{"formula": "Si0.5Ge0.5(100) with Si–OH and Ge–H on every dimer, alternating sides along the dimer row", "case": "C atom (in C8H25HfN4; bonded to 3 H and N; C-N 1.44 Å; one of 6 alike) of reacted Hf(NMe2)4 (turned into C8H25HfN4 (with H from the slab, on O)), adsorbate coverage of 0.82 per nm²", "xc": "r2SCAN+rVV10", "remark": "one random arrangement of the alloy; other products may be lower", "length of the shortest carbon–hydrogen bond [angstrom]": 1.09, "distance from C to its farthest bonded H neighbor [angstrom]": 1.10, "perpendicular height above the outermost heavy atom of the adsorbate-free substrate [angstrom]": 4.2}
{"formula": "AlN(0001), with three F for every four top Al atoms", "case": "C atom (bonded to 3 H, and to Al of the surface) of intact adsorbed InMe3, coverage 1.00 per nm²", "xc": "r2SCAN+rVV10", "remark": "the slab has an unscreened polarization field; partly dissociated, with a bond stretched by over 18%; at best metastable, as a reacted form is lower; a bond of the surface opens", "length of the shortest carbon–hydrogen bond [angstrom]": 1.09, "distance from C to its farthest bonded H neighbor [angstrom]": 1.10, "length of the C-Al bond to the substrate [angstrom]": 2.00, "perpendicular height above the outermost heavy atom of the adsorbate-free substrate [angstrom]": 0.3}